Computed values

Crystal  Case  Functional  Remark  Result
the aqueous cleavage of the Si-Si bond of SiH2(OH)-Si(SiH3)3 (a cluster model of silicon) by HF  3 further explicit waters, etchant at 1 mol/L, associative path  r2SCAN-D4/SMD//B3LYP-D4  this method missed its lab check; the change with temperature is unreliable  log10 of the Eyring rate per bond in s⁻¹ (80 °C, 1 mol/L of etchant) 4.0
Si–N bond-breaking reaction between HF and Si(NH2)3-NHSi(OH)3 (silicon nitride in the cluster approximation) under aqueous conditions  with 3 extra explicit water molecules and 1 M etchant, via an associative route  ωB97M-V/C-PCM//B3LYP-D4  this method missed its lab check; the change with temperature is unreliable; probably overstates the barrier, as another protonated group would leave first; ωB97M-V's Si-N barriers are far below those from measured etch rates  log10 of the Eyring rate per bond in s⁻¹ (80 °C, 1 mol/L of etchant) 6.9
the aqueous cleavage of the Si-F bond of Si(SiH3)3-F (a cluster model of silicon after a halogen's etch) by acid hydrolysis with H3O⁺  no further explicit waters, etchant at 1 mol/L, direct path with no adduct  ωB97M-V/C-PCM//B3LYP-D4  this method missed its lab check; the change with temperature is unreliable; with so few waters the separated reactants lie too high, so the etchant seems too reactive  log10 of the Eyring rate per bond in s⁻¹ (80 °C, 1 mol/L of etchant) -12.1; log10 of the Eyring rate per bond in s⁻¹ (160 °C, 1 mol/L of etchant) -8.5
aqueous cleavage of the Ge-O bond of Ge(GeH3)3-OH (a cluster model of germanium) by H2O2 (keeping its O-O bond)  3 additional explicit water molecules, 1 M etchant, associative mechanism  r2SCAN-D4/SMD//B3LYP-D4  this method missed its lab check; the change with temperature is unreliable  log10 of the Eyring rate per bond in s⁻¹ (80 °C, 1 mol/L of etchant) -1.6
aqueous cleavage of the Si-H bond of SiH(SiH3)2-H (a cluster model of silicon) by HF2⁻ with NH4⁺  associative mechanism, 3 additional explicit waters, preformed etchant complex at 1 mol/L  LC-ωPBE-D3(BJ)/SMD//B3LYP-D4  this method missed its lab check; the change with temperature is unreliable  log10 of the Eyring rate per bond in s⁻¹ (80 °C, 1 mol/L of preassociated etchant) -1.5
Ge-H bond cleavage in GeH(SiH$_{3}$)F-H (SiGe cluster model) by aqueous HF  3 additional explicit water molecules, 1 M etchant, associative mechanism  r2SCAN-D4/SMD//B3LYP-D4  this method missed its lab check; the change with temperature is unreliable; ωB97M-V's barriers for Ge and SiGe are far above those from measured etch rates  log10 of the Eyring rate per bond in s⁻¹ (80 °C, 1 mol/L of etchant) -3.6
aqueous reaction Si(NH$_{2}$)$_{2}$(OH)-N(SiH$_{3}$)$_{2}$ + HF$_{2}$⁻ (Si–N scission, SiN_x cluster model)  3 additional explicit water molecules, 1 M etchant, associative mechanism  PBE0-D3(BJ)/SMD//B3LYP-D4  this method missed its lab check; the change with temperature is unreliable; probably overstates the barrier, as another protonated group would leave first; ωB97M-V's Si-N barriers are far below those from measured etch rates  log10 of the Eyring rate per bond in s⁻¹ (80 °C, 1 mol/L of etchant) 4.0
the aqueous cleavage of the Si-O bond of Si(OSiH3)F2-OSiH3 (a cluster model of SiO2) by HF  4 further explicit waters, etchant at 1 mol/L, associative path  r2SCAN-D4/SMD//B3LYP-D4  this method missed its lab check; the change with temperature is unreliable  log10 of the Eyring rate per bond in s⁻¹ (80 °C, 1 mol/L of etchant) 5.7
reaction of the HF$_{2}$⁻ anion with Si(OSiH$_{3}$)$_{2}$(OH)–OSiH$_{3}$ (model compound for SiO$_{2}$) that cleaves the Si–O linkage in water  3 additional explicit water molecules, 1 M etchant, associative mechanism  ωB97M-V/C-PCM//B3LYP-D4  this method missed its lab check; the change with temperature is unreliable  log10 of the Eyring rate per bond in s⁻¹ (80 °C, 1 mol/L of etchant) 4.0
splitting of the Si-H bond of the SiGe model compound Si(GeH$_{3}$)(SiH$_{3}$)(OH)-H by the F⁻ anion in water  3 additional explicit water molecules, 1 M etchant, associative mechanism  LC-ωPBE-D3(BJ)/SMD//B3LYP-D4  this method missed its lab check; the change with temperature is unreliable  log10 of the Eyring rate per bond in s⁻¹ (80 °C, 1 mol/L of etchant) -2.8
cleavage of the Si–F bond in the SiH(SiH$_{3}$)$_{2}$–F cluster model of halogen-etched silicon by OH⁻ in aqueous solution  3 additional explicit water molecules, 1 M etchant, associative mechanism  PBE0-D3(BJ)/SMD//B3LYP-D4  this method missed its lab check; the change with temperature is unreliable; rough, as its top isn't a saddle  log10 of the Eyring rate per bond in s⁻¹ (80 °C, 1 mol/L of etchant) 5.8
cleavage of the Si-H bond in SiF$_{3}$-H by aqueous F⁻  3 additional explicit water molecules, 1 M etchant, associative mechanism  LC-ωPBE-D3(BJ)/SMD//B3LYP-D4  this method missed its lab check; the change with temperature is unreliable  log10 of the Eyring rate per bond in s⁻¹ (80 °C, 1 mol/L of etchant) 1.9